DFT results

HSE06 on r²SCAN+rVV10 geometries run on polar o-Hf0.5Zr0.5O2 with 3.12% of the cations replaced by Mg and 1.56% of the O sites left vacant as compensation, (001) film at -1% biaxial strain, one quasi-random Zr16Hf15MgO63 cell, uniform polarization reversal with oxygen crossing the cation planes, through Pbcm (remark: not checked against measurements) finished: polarization switching barrier = 166.7 meV per formula unit
HSE06 on r²SCAN+rVV10 geometries run on wurtzite AlN with La on 8.33% of the cation sites, (0001) film at +2% biaxial strain, one quasi-random Al44La4N48 cell, uniform polarization reversal through the layered hexagonal structure (remark: not checked against measurements) finished: polarization switching barrier = 318.2 meV per formula unit
r²SCAN+rVV10 run on polar orthorhombic (Pca21) ZrO2 with Mo on 6.25% of the cation sites and compensating vacancies on 3.12% of the cation sites, stress-free, one quasi-random Zr29Mo2O64 cell, uniform polarization reversal with the polar and spacer layers swapping roles (remark: not checked against measurements; the saddle didn't fully converge; the band's highest image may be no saddle; another path to the same state is lower) finished: polarization switching barrier = 93.2 meV per formula unit
GGA-PBEsol run on wurtzite-structure GaN with 12.5% cation-site occupancy by silicon and 4.17% charge-compensating metal-site vacancies, stress-free, one quasi-random Ga40Si6N48 cell, uniform polarization reversal through the layered hexagonal structure (remark: not checked against measurements) finished: polarization switching barrier = 409.1 meV per formula unit, ΔE between final and initial polarization states, E_final − E_initial, with dopants kept on their original sites = 8.3 meV per formula unit, spontaneous polarization Ps (half the switched charge along c) = 136.5 μC/cm²
r²SCAN+rVV10 run on wurtzite AlN with 33.3% Gd on the cation sublattice, (0001) film at -2% biaxial strain, one quasi-random Al32Gd16N48 cell, lowest unconstrained path found for polarization reversal in 48 formula units (remark: not checked against measurements) finished: polarization switching barrier = 21.7 meV per formula unit
HSE06 on r²SCAN+rVV10 geometries run on Ga/Nb co-substituted Pca2₁ HfO2 (Ga on 12.5% of cation sites, Nb on 12.5% of cation sites), stress-free, one quasi-random Hf24Ga4Nb4O64 cell, uniform polarization reversal through the tetragonal structure (remark: not checked against measurements; the tetragonal structure is distorted) finished: polarization switching barrier = 12.4 meV per formula unit
r²SCAN+rVV10 run on HfO2:Si (Pca2₁, Si on 6.25% of cation sites), (111) film at 0% biaxial strain, one quasi-random Hf30Si2O64 cell, lowest unconstrained path found for polarization reversal in 32 formula units (remark: not checked against measurements) finished: polarization switching barrier = 20.6 meV per formula unit
r²SCAN+rVV10 run on wurtzite GaN with 16.7% Gd on the cation sublattice, (0001) film at -1% biaxial strain, one quasi-random Ga40Gd8N48 cell, uniform polarization reversal through the layered hexagonal structure (remark: not checked against measurements) finished: polarization switching barrier = 501.8 meV per formula unit, ΔE between final and initial polarization states, E_final − E_initial, with dopants kept on their original sites = 5.5 meV per formula unit
r²SCAN run on polar o-ZrO2 with 3.12% of the cations replaced by Mg and 1.56% of the O sites left vacant as compensation, (111) film at +1% biaxial strain, one quasi-random Zr31MgO63 cell, uniform polarization reversal with the polar and spacer layers swapping roles (remark: not checked against measurements) finished: polarization switching barrier = 36.4 meV per formula unit, ΔE between final and initial polarization states, E_final − E_initial, with dopants kept on their original sites = 15.9 meV per formula unit, spontaneous polarization Ps (half the switched charge along c) = 44.9 μC/cm²
GGA-PBEsol run on wurtzite AlN with 16.7% B on the cation sublattice, (0001) film at +1% biaxial strain, one quasi-random Al40B8N48 cell, lowest unconstrained path found for polarization reversal in 48 formula units (remark: not checked against measurements) finished: polarization switching barrier = 77.2 meV per formula unit
r²SCAN run on wurtzite AlN with 4.17% La on the cation sublattice, stress-free, one quasi-random Al46La2N48 cell, uniform polarization reversal through the layered hexagonal structure (remark: not checked against measurements) finished: polarization switching barrier = 276.7 meV per formula unit, ΔE between final and initial polarization states, E_final − E_initial, with dopants kept on their original sites = 0.0 meV per formula unit, spontaneous polarization Ps (half the switched charge along c) = 131.4 μC/cm²
HSE06 on r²SCAN+rVV10 geometries run on polar orthorhombic (Pca21) ZrO2 with Ge on 6.25% of the cation sites and uncompensated vacancies on 1.56% of the O sites, stress-free, one quasi-random Zr30Ge2O63 cell, uniform polarization reversal with oxygen crossing the cation planes, through Pbcm (remark: not checked against measurements) finished: polarization switching barrier = 163.2 meV per formula unit
r²SCAN run on polar orthorhombic (Pca21) HfO2, (101) film at -1% biaxial strain, lowest unconstrained path found for polarization reversal in 32 formula units (remark: not checked against measurements) finished: polarization switching barrier = 61.2 meV per formula unit
HSE06 on r²SCAN+rVV10 geometries run on polar orthorhombic (Pca21) ZrO2 with La on 6.25% of the cation sites, Al on 6.25% of the cation sites and compensating vacancies on 3.12% of the O sites, stress-free, one quasi-random Zr28La2Al2O62 cell, uniform polarization reversal with the polar and spacer layers swapping roles (remark: not checked against measurements; the polar phase is strongly distorted; includes an atom's hop to another site) finished: polarization switching barrier = 34.5 meV per formula unit
GGA-PBEsol run on Sc/Ta co-substituted Pca2₁ Hf0.5Zr0.5O2 (Sc on 12.5% of cation sites, Ta on 12.5% of cation sites), stress-free, one quasi-random Hf12Zr12Sc4Ta4O64 cell, uniform polarization reversal with oxygen crossing the cation planes, through Pbcm (remark: not checked against measurements) finished: polarization switching barrier = 142.0 meV per formula unit, ΔE between final and initial polarization states, E_final − E_initial, with dopants kept on their original sites = 0.6 meV per formula unit, spontaneous polarization Ps (half the switched charge along c) = 67.5 μC/cm²
DFT-LDA run on polar o-Hf0.5Zr0.5O2 with 6.25% of the cations replaced by Y and 1.56% of the O sites left vacant as compensation, (111) film at 0% biaxial strain, one quasi-random Hf15Zr15Y2O63 cell, uniform polarization reversal through the tetragonal structure (remark: not checked against measurements) finished: polarization switching barrier = 42.4 meV per formula unit, ΔE between final and initial polarization states, E_final − E_initial, with dopants kept on their original sites = 14.9 meV per formula unit, spontaneous polarization Ps (half the switched charge along c) = 51.3 μC/cm²
DFT-LDA run on polar o-Hf0.5Zr0.5O2 with 3.12% of the cations replaced by Ca and 1.56% of the O sites left vacant as compensation, (001) film at -2% biaxial strain, one quasi-random Zr16Hf15CaO63 cell, uniform polarization reversal with the polar and spacer layers swapping roles (remark: not checked against measurements) finished: polarization switching barrier = 52.1 meV per formula unit, ΔE between final and initial polarization states, E_final − E_initial, with dopants kept on their original sites = 25.1 meV per formula unit, spontaneous polarization Ps (half the switched charge along c) = 56.5 μC/cm²
HSE06 on r²SCAN+rVV10 geometries run on wurtzite GaN with 16.7% Sc on the cation sublattice, stress-free, one quasi-random Ga40Sc8N48 cell, uniform polarization reversal through the layered hexagonal structure (remark: not checked against measurements) finished: polarization switching barrier = 342.0 meV per formula unit
r²SCAN+rVV10 run on wurtzite Al0.75Sc0.25N with 8.33% La on the cation sublattice, (0001) film at +1% biaxial strain, one quasi-random Al32Sc12La4N48 cell, uniform polarization reversal through the layered hexagonal structure (remark: not checked against measurements) finished: polarization switching barrier = 282.7 meV per formula unit, ΔE between final and initial polarization states, E_final − E_initial, with dopants kept on their original sites = 24.2 meV per formula unit, spontaneous polarization Ps (half the switched charge along c) = 105.0 μC/cm²
DFT-LDA run on wurtzite GaN with 8.33% B on the cation sublattice, (0001) film at 0% biaxial strain, one quasi-random Ga44B4N48 cell, lowest unconstrained path found for polarization reversal in 48 formula units (remark: not checked against measurements) finished: polarization switching barrier = 119.2 meV per formula unit
r²SCAN+rVV10 run on wurtzite Ga0.75Sc0.25N with 12.5% Gd on the cation sublattice, stress-free, one quasi-random Ga30Sc12Gd6N48 cell, uniform polarization reversal through the layered hexagonal structure (remark: not checked against measurements) finished: polarization switching barrier = 200.7 meV per formula unit, ΔE between final and initial polarization states, E_final − E_initial, with dopants kept on their original sites = 3.8 meV per formula unit
DFT-LDA run on wurtzite AlN co-doped with Ca (4.17% of cation sites) and Ti (4.17% of cation sites), stress-free, one quasi-random Al44Ca2Ti2N48 cell, uniform polarization reversal through the layered hexagonal structure (remark: not checked against measurements) finished: polarization switching barrier = 165.6 meV per formula unit, ΔE between final and initial polarization states, E_final − E_initial, with dopants kept on their original sites = 4.9 meV per formula unit, spontaneous polarization Ps (half the switched charge along c) = 131.8 μC/cm²
HSE06 on r²SCAN+rVV10 geometries run on wurtzite Al0.67Sc0.33N with 16.7% La on the cation sublattice, stress-free, one quasi-random Al24Sc16La8N48 cell, lowest unconstrained path found for polarization reversal in 48 formula units (remark: not checked against measurements) finished: polarization switching barrier = 31.1 meV per formula unit
r²SCAN run on Hf0.5Zr0.5O2 (polar orthorhombic, No. 29) doped with Ga on 3.12% of cation sites and F on 1.56% of anion sites, stress-free, one quasi-random Zr16Hf15GaO63F cell, uniform polarization reversal through the tetragonal structure (remark: not checked against measurements) finished: polarization switching barrier = 57.7 meV per formula unit, ΔE between final and initial polarization states, E_final − E_initial, with dopants kept on their original sites = 10.8 meV per formula unit, spontaneous polarization Ps (half the switched charge along c) = 48.4 μC/cm²
DFT-LDA run on polar orthorhombic (Pca21) ZrO2 with Sc on 6.25% of the cation sites and compensating vacancies on 1.56% of the O sites, (111) film at +3% biaxial strain, one quasi-random Zr30Sc2O63 cell, uniform polarization reversal with oxygen crossing the cation planes, through Pbcm (remark: not checked against measurements; the polar phase is strongly distorted) finished: polarization switching barrier = 160.8 meV per formula unit, ΔE between final and initial polarization states, E_final − E_initial, with dopants kept on their original sites = -4.9 meV per formula unit, spontaneous polarization Ps (half the switched charge along c) = 74.5 μC/cm²
r²SCAN run on Sc/Nb co-substituted Pca2₁ ZrO2 (Sc on 3.12% of cation sites, Nb on 3.12% of cation sites), stress-free, one quasi-random Zr30ScNbO64 cell, lowest unconstrained path found for polarization reversal in 32 formula units (remark: not checked against measurements) finished: polarization switching barrier = 36.4 meV per formula unit
GGA-PBEsol run on polar o-ZrO2 with 6.25% of the cations replaced by Pb and 3.12% of the O sites left vacant as compensation, stress-free, one quasi-random Zr30Pb2O62 cell, uniform polarization reversal with oxygen crossing the cation planes, through Pbcm (remark: not checked against measurements) finished: polarization switching barrier = 118.5 meV per formula unit, ΔE between final and initial polarization states, E_final − E_initial, with dopants kept on their original sites = 0.1 meV per formula unit, spontaneous polarization Ps (half the switched charge along c) = 62.9 μC/cm²
HSE06 on r²SCAN+rVV10 geometries run on polar o-HfO2 with 6.25% of the cations replaced by Sc and 1.56% of the O sites left vacant as compensation, (001) film at -3% biaxial strain, one quasi-random Hf30Sc2O63 cell, uniform polarization reversal with oxygen crossing the cation planes, through Pbcm (remark: not checked against measurements) finished: polarization switching barrier = 138.9 meV per formula unit
r²SCAN run on ZnO in the wurtzite structure, (0001) film at +3% biaxial strain, uniform polarization reversal through the layered hexagonal structure (remark: not checked against measurements) finished: polarization switching barrier = 114.9 meV per formula unit
HSE06 on r²SCAN+rVV10 geometries run on Hf0.5Zr0.5O2:Ce (Pca2₁, Ce on 6.25% of cation sites), (111) film at +1% biaxial strain, one quasi-random Hf15Zr15Ce2O64 cell, uniform polarization reversal with oxygen crossing the cation planes, through Pbcm (remark: not checked against measurements) finished: polarization switching barrier = 185.1 meV per formula unit
r²SCAN run on La/Nb co-substituted Pca2₁ HfO2 (La on 3.12% of cation sites, Nb on 3.12% of cation sites), stress-free, one quasi-random Hf30LaNbO64 cell, uniform polarization reversal with oxygen crossing the cation planes, through Pbcm (remark: not checked against measurements) finished: polarization switching barrier = 171.5 meV per formula unit, ΔE between final and initial polarization states, E_final − E_initial, with dopants kept on their original sites = 0.9 meV per formula unit, spontaneous polarization Ps (half the switched charge along c) = 69.5 μC/cm²
GGA-PBEsol run on charge-compensated Gd/Ce co-doped polar orthorhombic ZrO2 (Pca2_1) with Gd on 6.25% and Ce on 3.12% of cation sites and vacancies on 1.56% of O sites, stress-free, one quasi-random Zr29Gd2CeO63 cell, uniform polarization reversal with oxygen crossing the cation planes, through Pbcm (remark: not checked against measurements) finished: polarization switching barrier = 133.1 meV per formula unit, ΔE between final and initial polarization states, E_final − E_initial, with dopants kept on their original sites = 15.5 meV per formula unit, spontaneous polarization Ps (half the switched charge along c) = 68.2 μC/cm²